Computed values

According to transition-state theory on optB88-vdW//r²SCAN+rVV10, the reaction O-[C4H12NSi]* + HfCp(NMe2)3 → O-Hf(C5H5)(NMe2)2* + [C4H12NSi]NMe2 (HfCp(NMe2)3 = (cyclopentadienyl)tris(dimethylamido)hafnium) at a full inhibitor layer of bis(dimethylamino)dimethylsilane (bound by SiMe2(NMe2)2 + H* → SiC4H12N* + C2H7N; 2.1 per nm²) on amorphous SiO2 with 4.1×10¹⁴ OH/cm² (1.45 nm² supercell, gas pressure 10 Pa) (remark: not checked against measurements; an unconfirmed saddle; one patch of a glass that a learned potential made; the slab has a lower form; with estimated vibrations) has a log10 of the site-normalised net rate (s⁻¹) at 150 °C, parallel reactions not considered of -23.6, a log10 of the site-normalised net rate (s⁻¹) at 250 °C, parallel reactions not considered of -20.2 and a log10 of the site-normalised net rate (s⁻¹) at 350 °C, parallel reactions not considered of -17.8.

At the transition-state theory on optB88-vdW//r²SCAN+rVV10 level, the reaction Hf(NMe2)4 → C8H23HfN4* + H* (by C-H scission; Hf(NMe2)4 = tetrakis(dimethylamido)hafnium) at a full inhibitor layer of methoxytrimethylsilane (bound by SiMe3(OMe) → SiC4H11O* + ½ H2; 2.7 per nm²) on W (110), bare (1.48 nm² supercell, gas pressure 10 Pa) (remark: not checked against measurements; an unconfirmed saddle; assumes that the H is carried off; with estimated vibrations) shows a log10 of the site-normalised net rate (s⁻¹) at 150 °C, parallel reactions not considered of -13.0, a log10 of the site-normalised net rate (s⁻¹) at 250 °C, parallel reactions not considered of -11.8 and a log10 of the site-normalised net rate (s⁻¹) at 350 °C, parallel reactions not considered of -11.0.

According to transition-state theory on optB88-vdW//r²SCAN+rVV10, the reaction O-H* + MoF6 → O-MoF5* + HF at a full inhibitor layer of acetic acid (bound by AcOH + OH* → C2H3O2* + H2O; 5.4 per nm²), less one molecule per cell, on amorphous Al2O3 with 7.2×10¹⁴ OH/cm² (1.11 nm² supercell, gas pressure 10 Pa) (remark: not checked against measurements; one patch of a glass that a learned potential made; the reference layer relaxed to a lower form; the slab has a lower form; with estimated vibrations) has a log10 of the site-normalised net rate (s⁻¹) at 250 °C, parallel reactions not considered of -12.3, a log10 of the site-normalised net rate (s⁻¹) at 400 °C, parallel reactions not considered of -9.8 and a log10 of the site-normalised net rate (s⁻¹) at 550 °C, parallel reactions not considered of -8.2.

According to transition-state theory on r²SCAN+rVV10, the reaction [C5H6O2]H* + Ru(EtCp)(dmpd) → [C5H6O2]Ru(EtCp)* + Hdmpd (Ru(EtCp)(dmpd) = (2,4-dimethylpentadienyl)(ethylcyclopentadienyl)ruthenium) at a full inhibitor layer of acetylacetone (enol) (bound by Hacac → C5H7O2* + ½ H2; 2.5 per nm²) on Ru (0001), bare (1.57 nm² supercell, gas pressure 10 Pa) (remark: not checked against measurements; from a constrained structure, not a true saddle; the top may be a constrained point on the way into the layer; with estimated vibrations) has a log10 of the site-normalised net rate (s⁻¹) at 150 °C, parallel reactions not considered of -14.2, a log10 of the site-normalised net rate (s⁻¹) at 250 °C, parallel reactions not considered of -11.7 and a log10 of the site-normalised net rate (s⁻¹) at 350 °C, parallel reactions not considered of -10.0.

At the transition-state theory on optB88-vdW//r²SCAN+rVV10 level, the reaction OctPO3H2 → C8H18O3P* + H* (by O-H scission, opening one of the surface's Si-N bonds; OctPO3H2 = octylphosphonic acid) on NH2/NH-terminated amorphous Si3N4 (4.3 NH2/nm², 4.3 NH/nm²) (2.33 nm² supercell, gas pressure 10 Pa) (remark: r2SCAN+rVV10 missed its lab check on sticking probabilities; a higher saddle may lie on the way; its edge-sharing tetrahedra may be unusually reactive; one patch of a glass that a learned potential made; the product can fall back, so it assumes a further step that takes 1 s; the slab has a lower form) shows a log10 of the site-normalised net rate (s⁻¹) at 150 °C, parallel reactions not considered of 2.1, a log10 of the site-normalised net rate (s⁻¹) at 250 °C, parallel reactions not considered of 1.9, a log10 of the site-normalised net rate (s⁻¹) at 350 °C, parallel reactions not considered of 0.2 and a log10 of the site-normalised net rate (s⁻¹) at 450 °C, parallel reactions not considered of -2.1.

At the transition-state theory on HSE06-D3(BJ)//r²SCAN+rVV10 level, the reaction MoCl5 → MoCl4* + Cl* at a full inhibitor layer of acetylacetone (enol) (bound by Hacac + OH* → C5H7O2* + H2O; 3.3 per nm²), less one molecule per cell, on amorphous HfO2 with 6.7 OH per nm² (1.19 nm² cell, gas at 10 Pa) (remark: not checked against measurements; from a constrained structure, not a true saddle; its electronic state is in doubt; one patch of a glass that a learned potential made; other bonds change too; the product can fall back, so it assumes a further step that takes 1 s; the top may be a constrained point on the way into the layer; with estimated vibrations) shows a log10 of the site-normalised net rate (s⁻¹) at 250 °C, parallel reactions not considered of 1.7, a log10 of the site-normalised net rate (s⁻¹) at 400 °C, parallel reactions not considered of 1.1 and a log10 of the site-normalised net rate (s⁻¹) at 550 °C, parallel reactions not considered of -1.1.